Simulation summary

cubic CaF2 (110)/tetragonal AgAuF4 (110) stack, lattice match 2 / r²SCAN+rVV10 with HSE06 band edges / valence offset (film less substrate): -1.79 eV / conduction offset (film less substrate): 5.40 eV